a-SiO₂, 2.1 –OSiMe3 + 2.1 –OH per nm², recoil ejection of OH from the surface, recoil group: whole OH, direction: outward normal, surface attachment: 1 O-Si bond, depth of group's O below highest atom: 4.09 Å, cell: 1.45 nm², temperature: 0 K / r2SCAN meta-GGA (remark: a learned potential made the glass; on a coarse k-mesh that may miss the band edges) / computed VBM–CBM gap of the slab before the recoil kick 5.70 eV